Q: What does r²SCAN+rVV10 give for the reaction Ru(tmm)(CO)3 → C7H5O3Ru* + H* (by C-H scission; Ru(tmm)(CO)3 = tricarbonyl(trimethylenemethane)ruthenium) at a full inhibitor layer of pyridine (bound by pyridine → C5H4N* + ½ H2; 4.7 per nm²) on W (110), bare (1.48 nm² supercell) (remark: not checked against measurements; the inhibitors move aside, over an unknown barrier)?
A: The reaction energy before product desorption, relative to the separated reactants is 1.12 eV.

Task: estimate the RPBE//rev-vdW-DF2 result for the reaction Ti(CH3)2Cp2* → Ti(CH2)(CH3)Cp2* + H* on Si-terminated C49-TiSi2(021) (axes a < c < b) (remark: this method puts whole depositions too far uphill).
Answer: ΔE of reaction with adsorbates at infinite separation -0.16 eV

Task: estimate the r²SCAN+rVV10//rev-vdW-DF2 result for SiHI3(ads) → SiI3(ads) + H(ads) on Si-terminated tetragonal WSi2(112) (remark: not checked against measurements; a pose with a barely broken bond is lower).
Answer: ΔE of reaction with adsorbates at infinite separation -1.61 eV

Task: estimate the RPBE//r²SCAN+rVV10 result for the reaction C6H13S* + H2O → HexSH + OH* at a full inhibitor layer of hexanethiol (bound by HexSH → C6H13S* + ½ H2; 6.1 per nm²) on Cu (111), bare (1.48 nm² supercell) (remark: r2SCAN+rVV10 missed its lab check on layers' densities and losses).
Answer: reaction energy before product desorption, relative to the separated reactants 2.02 eV, ΔE_rxn (separated reactants → separated products) -0.42 eV and desorption energy of the gaseous by-product -2.44 eV

Q: What does r²SCAN+rVV10//rev-vdW-DF2 give for CH2C(CH)O(ads) → CHC(CH)O(ads) + H(ads) on the Ru(10-15) surface (remark: not checked against measurements)?
A: The ΔE of reaction with adsorbates at infinite separation is -0.01 eV.

Q: What does rev-vdW-DF2 give for the reaction Al(N(CH3)2)2(CH3O)* → Al(N(CH3)2)2* + CH3O* on Al-terminated Al3Ta(110) (remark: this method puts whole depositions too far uphill)?
A: The ΔE of reaction with adsorbates at infinite separation is 0.56 eV.

Q: What does optB88-vdW//r²SCAN+rVV10 give for the reaction MoO2Cl2 → MoO2Cl* + Cl* at a full inhibitor layer of methoxytrimethylsilane (bound by SiMe3(OMe) → SiC4H11O* + ½ H2; 2.6 per nm²) on bare Mo(110) (1.54 nm² cell) (remark: not checked against measurements)?
A: The reaction energy before product desorption, relative to the separated reactants is -4.55 eV.

Q: What does rev-vdW-DF2 give for the reaction CH2NH2* → CHNH2* + H* on Ni/Si-terminated NiSi(111) (remark: not checked against measurements)?
A: The ΔE of reaction with adsorbates at infinite separation is -0.14 eV.